crystal; symmetry; system; theory; remark; result
alpha-BP3N6; -; -; DFT-HSE06; -; "ε∞ 4.16; real part of the refractive index 2.04; Δn 0.064; normal-incidence reflectivity from ε∞ 0.117; electronic polarisability 11.7 Å³ per formula unit"
beta-Na2S2; P63/mmc; -; DFT-r2SCAN; -; "ε∞ 3.73; ε0 − ε∞ 3.23; real part of the refractive index 1.93; Δn 0.363; normal-incidence reflectivity from ε∞ 0.101; electronic polarisability 10.0 Å³ per formula unit"
Ba3SrRu2O9; #15; at 300 K; DFT-r2SCAN; -; "3rd-order/2nd-order force ratio in percent for thermal displacements with classical statistics 17; percentage share of four-phonon interactions in the scattering of heat-conducting phonons 22; 100 × κC/(κP + κC) 50"
TlYSe2; #166; -; r2SCAN+rVV10 and r2SCAN; -; "frequency of the strongest IR mode 150 cm-1; integrated IR intensity (strongest peak) 784 km/mol; sum of infrared (IR) band intensities 1165 km/mol; highest LO frequency of the IR-active modes 232 cm-1"
HgCd3Te4; P-43m; electrons; r2SCAN + spin-orbit coupling; The undoped crystal's own electrons and holes change the coefficient by 10 μV/K or more up to 10¹⁸ per cm³ at 900 K, and the second set's often at heavier doping and lower temperature too. Those values hang on the gap, and on giving electrons and holes the same relaxation time. r2SCAN usually makes a gap too narrow. HSE06 gives these bands a gap of 0.82 eV; "maximum PF/τ at 300 K 0.91 ×10¹⁰ W/(m K² s); maximum PF/τ at 600 K 3.5 ×10¹⁰ W/(m K² s); maximum PF/τ at 900 K 7.9 ×10¹⁰ W/(m K² s)"
Zn2SnO4; Cmmm; -; DFT-r2SCAN; -; highest LO frequency of the IR-active modes 733 cm-1
TbNiIn2; #63; -; DFT-r2SCAN; -; "one-dimensional r.m.s. amplitude of vibration of terbium atoms at 0 K 0.036 Å; one-dimensional r.m.s. amplitude of vibration of nickel atoms at 0 K 0.046 Å; one-dimensional r.m.s. amplitude of vibration of indium atoms at 0 K 0.038 Å"
Li2SeO4 (lithium selenate); #148; -; DFT-r2SCAN; -; "one-dimensional r.m.s. amplitude of vibration of lithium atoms at 298 K 0.123 Å; one-dimensional r.m.s. amplitude of vibration of selenium atoms at 298 K 0.093 Å; one-dimensional r.m.s. amplitude of vibration of oxygen atoms at 298 K 0.121 Å"
K4BeP2; #166; free holes; HSE06 + spin-orbit coupling; -; "maximum PF/τ at 300 K 19 ×10¹⁰ W/(m K² s); maximum PF/τ at 600 K 21 ×10¹⁰ W/(m K² s); maximum PF/τ at 900 K 21 ×10¹⁰ W/(m K² s)"
Sr4Bi2O; #11; free holes; HSE06 + spin-orbit coupling; -; "maximum PF/τ at 300 K 2.9 ×10¹⁰ W/(m K² s); maximum PF/τ at 600 K 9.3 ×10¹⁰ W/(m K² s); maximum PF/τ at 900 K 15 ×10¹⁰ W/(m K² s)"
otavite (CdCO3); R-3c; at 300 K; DFT-r2SCAN; -; "a-axis lattice thermal conductivity 4.4 W m-1 K-1; κL along b 4.4 W m-1 K-1; LTC along the c-axis 4.1 W m-1 K-1"
CsAu3Se2; #164; -; r2SCAN+rVV10; -; "pressure shift rate of the highest-frequency vibrational mode 3.5 cm-1/GPa; Grüneisen parameter of the highest-frequency mode 0.27; lowest mode gamma of vibrations at 50 cm-1 or higher 0.05; bulk modulus 18 GPa"